Computed values

Q: What does HSE06 + SOC give for electron transport in SrTa₂O₁₁P₂ (R3̄m, No. 166)?
A: The maximum PF/τ at 300 K is 9.3 ×10¹⁰ W/(m K² s), the maximum PF/τ at 600 K is 31 ×10¹⁰ W/(m K² s) and the maximum PF/τ at 900 K is 52 ×10¹⁰ W/(m K² s).

Q: What does r2SCAN + SOC give for holes in Cs2NaYCl6 (Fm-3m)?
A: The S (900 K, doping 1e+18 cm⁻³) is 830 uV/K, the S (900 K, doping 1e+19 cm⁻³) is 631 uV/K, the S (900 K, doping 1e+20 cm⁻³) is 433 uV/K and the S (900 K, doping 1e+21 cm⁻³) is 235 uV/K.

Task: estimate the r²SCAN result for GaDy₃O₆ (Cmc2₁, No. 36).
Answer: powder SHG coefficient 1.01 pm/V, d_max for E(2ω) ∥ E(ω) 1.77 pm/V and Miller's delta 0.042 pm/V

Q: What does r2SCAN + SOC give for LiBaAs (P-6m2) (remark: The undoped crystal's own electrons and holes change the coefficient by 10 μV/K or more up to 10¹⁸ per cm³ at 900 K, and the second set's often at heavier doping and lower temperature too. Those values hang on the gap, and on giving electrons and holes the same relaxation time. r2SCAN usually makes a gap too narrow. HSE06 gives these bands a gap of 1.20 eV)?
A: The ratio of a-axis electrical conductivity to relaxation time at 600 K without doping is 0.00013 ×10¹⁸ per Ω m s, the ratio of a-axis electrical conductivity to relaxation time at 900 K without doping is 0.0077 ×10¹⁸ per Ω m s, the undoped electrical conductivity over relaxation time along the c axis at 600 K is 0.00077 ×10¹⁸ per Ω m s and the undoped electrical conductivity over relaxation time along the c axis at 900 K is 0.032 ×10¹⁸ per Ω m s.